| Crystal | Symmetry | Method | Result |
|---|---|---|---|
| ZrBi$_{3}$ | Cmcm, orthorhombic | r²SCAN+rVV10 | DOS at the Fermi level (SOC included) 0.58 per eV per atom |
| Ba$_{2}$CuIrO$_{6}$ | I4/mmm, tetragonal | r²SCAN+U | O 2p orbital occupancy per atom 5.1; oxygen 2p band centre (filled states only, valence band top at zero) -2.74 eV |